Calculated properties

Compound & Space group & Case & Functional & Remark & Result \\
\hline
Cs2TeOF4 & Cmcm & - & r2SCAN+rVV10 & - & crystallographic density Dx 4.81 g cm⁻³; energy relative to competing phases -40 meV atom⁻¹; energy of cohesion 3.82 eV/atom \\
La2Te5 & Cmcm & - & r2SCAN+D4 & - & crystallographic density Dx 6.72 g cm⁻³; energy relative to competing phases 1 meV atom⁻¹; DOS at the Fermi level 0.17 per eV per atom \\
Pd7In5 & C2/m & (0 0 1) facet & r²SCAN & - & γ_surf 0.79 J m-2 \\
Ti3W & P4/mmm & - & r²SCAN & - & formation energy 0.08 eV/atom \\
SnGe7Te8 & R3m & C_i & the study of a defect (r2SCAN+rVV10, against HSE06's band edges) & - & formation energy of the defect with the Fermi level at mid-gap, under growth conditions that favour it 2.66 eV; energy to form the interstitial from its elemental reservoir at a mid-gap Fermi level 2.66 eV \\
ZrNbN2 & P63/mmc & - & r²SCAN & - & bulk elastic modulus 292 GPa \\
Al2SiTe & I-42d & - & r2SCAN+rVV10 & - & cell volume per atom 26.2 Å³ per atom \\
YSeS & Immm & - & r²SCAN & - & formation energy -1.93 eV/atom \\
TiSn2O6 & P42/mnm & - & HSE & - & calculated smallest valence-to-conduction band separation at the same k-point 3.54 eV \\
Ca2NiO3Br & P4/nmm & - & r2SCAN+U+rVV10 & - & sliding barrier ΔE_slide 5.98 meV/Å^2; energy barrier for interlayer sliding at the more resistant gap if two exist 5.98 meV/Å^2 \\
ScAl2B6 & P6/mmm & (10-12) surface & r²SCAN & - & γ_surf 1.99 J m-2 \\
CdAlSbSe & R3m & - & an optimally tuned hybrid with spin-orbit coupling & - & calculated VBM–CBM gap 1.31 eV \\
Sc3RuSi3 & Pnma & - & r²SCAN & - & cell volume per atom 17.1 Å³ per atom \\
half-Heusler ScNiBi & - & - & r2SCAN+rVV10 & - & crystallographic density Dx 8.77 g cm⁻³; energy relative to competing phases -136 meV atom⁻¹; energy of cohesion 4.58 eV/atom \\
Sc6WO12 & R-3 & (0001) facet & HSE06, as a correction to r2SCAN & - & HSE06 depth of the valence band maximum below the vacuum level 7.75 eV; E_vac − EC (HSE06) 3.07 eV \\
Cu4MnTe4 & I-42m & - & r²SCAN & - & formation energy -0.18 eV/atom \\
Cu16Mg7TiO32 & C2 & - & r2SCAN+U & - & formation energy -1.29 eV/atom \\
Ga7BSe20 & Cm & - & rev-vdW-DF2 & - & calculated VBM–CBM gap 1.05 eV \\
Si2BSb & I-42d & - & HSE & - & calculated VBM–CBM gap 0.23 eV \\
magnesium tin nitride (MgSnN2) & Pna21 & - & a search for surface states (r2SCAN) & may differ on a face or cut of like energy & calculated band gap narrowing due to unoccupied surface states 0.03 eV; calculated extent of occupied surface states into the band gap 0.28 eV; calculated total in-gap energy width of surface states 0.31 eV \\
PuPdAl & Imma & - & r²SCAN & - & formation energy -0.70 eV/atom \\
Cu2ZnSiTeSe3 & Cm & (2 2 -3) facet & r²SCAN & - & γ_surf 0.42 J m-2 \\
Pt3Ge2 & Pnma & - & r²SCAN & - & magnetic moment per atom 0.00 μB/atom \\
La24Al7SbO48 & Cm & - & HSE & - & calculated VBM–CBM gap 3.47 eV \\